Calculated properties

At the level of a mean-field microkinetic model on optB88-vdW//rev-vdW-DF2 (worse than guessing on published processes), thermal atomic layer deposition of copper on Cu(111) from Cu(dmap)2 and CH$_{3}$CH$_{2}$OH, dosed in that order (doses: 10 Pa for 2 s then 100 Pa for 10 s, with 5 s purges, dmap: 1-dimethylamino-2-propoxide) (remark: this model missed its lab check; deposition by the precursor itself is probably false at low temperatures; the precursor already loosens a ligand as it lands; the model has no sink for the precursor's carbon, so any that stays limits growth; unlimited, CVD-like growth from an endless supply of gas) shows a net Cu gain per ALD cycle at a substrate temperature of 100 °C of 88 atoms/nm², a net Cu gain per ALD cycle at a substrate temperature of 200 °C of 8300 atoms/nm², a net Cu gain per ALD cycle at a substrate temperature of 300 °C of 120000 atoms/nm² and a net Cu gain per ALD cycle at a substrate temperature of 400 °C of 120000 atoms/nm².

At the ωB97X-D3(BJ) level, the gas-phase ligand exchange Ni(Me-amd)2 + SiH2Cl2 → Ni(Me-amd)Cl + SiH2ClN(C(CH3)(NCH3))(CH3) (Me-amd: N,N'-dimethylacetamidinate) shows a molar reaction entropy Δ$_{r}$S at T = 298 K and p = 1 bar of 37.8 J/(mol K) and a ZPE correction to ΔH$_{rxn}$ of 1.3 kJ/mol.

At the DFT (r2SCAN) level, I at a vacancy trap site in palladium (Pd) (Fm-3m) (exposed to I2 gas at 1 bar, equilibrium vacancy population, compound formation suppressed) (remark: not checked against measurements; run without spin, though r2SCAN would give the crystal moments) shows a common logarithm of the equilibrium I-to-host atom ratio in solid solution at 100 °C of -12.1, a common logarithm of the equilibrium I-to-host atom ratio in solid solution at 400 °C of -8.6 and a common logarithm of the equilibrium I-to-host atom ratio in solid solution at 800 °C of -6.9.

According to r2SCAN+rVV10, non-polar orthorhombic (Pbcn) Hf0.5Zr0.5O2 with Si on 3.12% of the cation sites and Ce on 3.12% of the cation sites (stress-free, one quasi-random Hf15Zr15SiCeO64 cell) (remark: not checked against measurements) has a min(a$_{pc}$, b$_{pc}$, c$_{pc}$) of 4.962 Å, a middle pseudocubic lattice parameter of 5.176 Å and a max(a$_{pc}$, b$_{pc}$, c$_{pc}$) of 5.632 Å.

At the HSE06 on r2SCAN geometries level, an O atom (of a hydroxyl; neighbours In at 2.14 Å (which has 5 O), In at 2.30 Å (5 O), Ga at 2.34 Å (6 O); H at 0.998 Å; 1.0 Å from the defect) at interstitial H (charge -1; as a hydroxyl; nearest metals In at 2.5 Å, In at 2.5 Å, In at 2.5 Å, Ga at 2.9 Å and Ga at 3.1 Å) in indium gallium oxide (amorphous, 1 In per 2 Ga) (remark: such values missed their lab check; a learned potential made the glass; metals trap two of the electrons, and in HSE06 such forms are almost never as stable as charge +1; includes a lasting rearrangement of the glass; the sign means little, as η is near 1) shows an electric quadrupole coupling constant C_Q of the O-17 nucleus of 4.31 MHz and an asymmetry η$_{Q}$ of the quadrupole coupling tensor of 0.73.

According to rev-vdW-DF2, the reaction CH2CHCC* → CHCHCC* + H* on Si/Ti-terminated Ti5Si3(0001) (remark: the program warned about an electronic state) has a transition-state C–H bond length for the bond being broken of 1.45 Å, a ν‡ (magnitude of the imaginary frequency, fixed slab) of 848 cm-1, a net adsorbate charge at the transition state from Bader analysis of -2.71 e and a ZPE difference between transition state and initial state of -0.16 eV.

At the DFT (LDA) level, C-substituted o-HfO$_{2}$ (Pca2₁, polar) with C on 1.56% of anion sites and compensating vacancies on 1.56% of O sites (crossing pathway (O through the cation planes, via Pbcm), uniform ferroelectric switching in a Hf$_{32}$CO$_{62}$ supercell at zero stress) (remark: the same calculation in r2SCAN+rVV10 missed its lab check; real films switch at far lower fields) shows an intrinsic coercive field for forward switching, from the steepest slope of the energy path of 19.5 MV/cm and an intrinsic E$_{c}$ from the steepest slope of the path (backward) of 19.5 MV/cm.

According to RPBE on r2SCAN geometries, vacancy-mediated migration of Re in niobium nitride (Nb$_{4}$N$_{3}$) (I4/mmm, no. 139) (Nb-site substitutional–vacancy pair, vacancy also on the Nb site) (remark: not checked against measurements; activation energies built on it missed their lab check) has a migration energy in the (001) plane of 3.49 eV, an upper bound on the barrier to 3D long-range migration, E$_{m}$ of 4.45 eV and an E$_{saddle}$,max (solute hops) − E$_{min}$ (solute–vacancy pair) of 3.49 eV.

According to r2SCAN+rVV10//rev-vdW-DF2, the reaction Ni(dmap)2* → Ni(dmap)* + dmap* on Ni/Si-terminated NiSi(111) precovered with 10.4 O per nm² (1.54 nm² cell, dmap: 1-dimethylamino-2-propoxide) (remark: the same calculation in rev-vdW-DF2 missed its lab check on clean surfaces' barriers; the surface itself rearranges; the layer rearranges into a lower form than its reference; an adsorbed state may be short-lived; the layer has a lower arrangement that the search missed; the barrier may be far too high, as the path may not begin at the reactant's lowest pose; counts from the reactant's rearranged layer; the top may be too high, as its layer is in a higher form than the reactant's; may include a further rebuilding of the surface; a lower path may have been missed) has an E$_{a}$ from the adsorbed reactant of 1.82 eV.

According to r2SCAN+rVV10, the band of the skeletal bend at CH bonded to two C (the 3rd highest in wavenumber of 3 such; one mode per cell) at the reacting site after the step N-H* + SiPh(OMe)3 → N-SiPh(OMe)2* + MeOH on β-Si$_{3}$N$_{4}$(0001) surface terminated with 6.0 NH$_{2}$ and 6.0 NH per nm² (slab model with a cell area of 1.5 nm²) (remark: such values missed their lab check in r2SCAN+rVV10; the product may have lower forms; less sure, as it couples to atoms that were held) has an ω$_{harm}$ of 395 cm-1 and a harmonic frequency with H replaced by D of 342 cm-1.

According to DFT (r2SCAN), interstitial H at the Σ5 (310)[001] symmetric tilt grain boundary in rock-salt TiN (most stable site, one solute atom per 0.57 nm²) has a r$_{min}$(H–Ti) measured from the solute of 1.73 Å, a r$_{min}$(H–N) measured from the solute of 2.10 Å, a q$_{Bader}$ of the H solute of -0.57 e and a Voronoi polyhedral volume of the H solute atom of 9.2 Å³.

At the HISS + one-dimensional multiphonon theory with HSE06 coupling level, a pair made of Si-site vanadium and Si-site Ga in 4H-SiC (on a hexagonal Si lattice site and a quasi-cubic Si lattice site, respectively, total spin moment 0 μB in the 0 charge state and 1 μB in the -1 charge state) (remark: other routes probably dominate; such values missed their lab check badly, and real capture can be far faster) shows a hole capture cross section by direct multiphonon emission at 300 K for the defect in charge state -1 of 6.1e-19 cm².

At the rev-vdW-DF2 level, TiBr$_{4}$* dissociation to TiBr$_{3}$* + Br* on the (110) face of Al-terminated Al$_{3}$Ti carrying 7.1 CH$_{3}$ per nm² (periodic surface cell of 1.4 square nanometres) (remark: this method missed its lab check on clean surfaces' barriers; the layer has a lower arrangement that the search missed; the search may have missed a lower arrangement of the layer; the layer is metastable; getting through the layer probably has a higher barrier) shows an E$_{TS}$ relative to the gas-phase reactant of 0.73 eV.

According to r2SCAN+rVV10, a shorted MIM structure with TiC(001) plates and a (001)-oriented P4mm PbZr$_{0.5}$Ti$_{0.5}$O$_{3}$ insulator (17 cation planes thick, ending in PbO, ordered alloy, rock-salt TiC strained to fit the film, abrupt single-domain model) (remark: not checked against measurements; the electrode is strained by up to 7.7%; a band edge is near the Fermi level in r2SCAN+rVV10, so carriers may spill into the film) has a normalized out-of-plane polarization P/P$_{bulk}$ in the middle of the film of 88 %.

According to ωB97M-V//r2SCAN+rVV10, the reaction Hf* + 4 F* + 4 NH3(g) → Hf vacancy + Hf(NH2)4(g) + 4 HF(g) at a top Hf atom (originally bonded to 6 F; already out on the surface, 6.3 Å from its lattice site) on fluorinated (-111)-oriented slab of monoclinic HfO$_{2}$ with 18.3 × 10¹⁴ fluorine atoms per cm² (rebuilt surface geometry, in-plane cell area 1.31 nm²) (remark: r2SCAN+rVV10 missed its lab check on which materials etch; the surface has many rebuilt forms, and lower ones may exist; the surface is metastable, as it has a lower form) has an energy change of the overall reaction per etched atom of 7.42 eV.

According to r2SCAN+rVV10, a C atom (bonded to 3 H and C; one of 2 alike) of intact adsorbed acetylacetone (enol) on pristine hexagonal La$_{2}$O$_{3}$(0001) (0.83 nm⁻² coverage) (remark: at best metastable, as a reacted form is lower) has a d(C–H) of 1.09 Å, a d_C-C of 1.52 Å and a Δz above the uppermost heavy atom of the adsorbate-free surface of 2.7 Å.